{"formula": "AlWO4", "sg": "#12", "xc": "LDA", "calculated widest gap near the Fermi level [eV]": 1.050, "calculated gap between filled and empty levels [eV]": 1.050}
{"formula": "ReMo2ZrS8", "sg": "#25", "case": "bismuth replacing molybdenum (site 2 of 2), on 1 of 4 sublattice sites", "xc": "vdW-DF-cx", "remark": "doubtful: it includes the strain energy of another functional's geometry", "substitution energy [eV]": 4.39}
{"formula": "IrGe4", "sg": "#152", "case": "rhenium replacing germanium (site 2 of 3), on 1 of 24 sublattice sites", "xc": "SCAN+rVV10", "density of states within about 0.4 eV of the Fermi level [states/eV per atom]": 0.307}
{"formula": "VInCsCl6", "sg": "#149", "xc": "TASK", "remark": "not the ground state", "electron effective mass [m_e]": 1.98}